Compound  Space group  Method  Remark  Total-energy difference E − E(ordered I-42m) [meV per atom]
Zn4Se2TeS  Pmm2  DFT (r2SCAN)  -  4.306
cadmium indium selenide (CdIn2Se4)  C2  DFT (r2SCAN)  doubtful: it includes the strain energy of another functional's geometry  -2.842
Al2BiLaO6  P42/mcm  DFT (LDA)  doubtful: it includes the strain energy of another functional's geometry  2.698
ZrHf3O8  Amm2  PW91  doubtful: it includes the strain energy of another functional's geometry  -0.116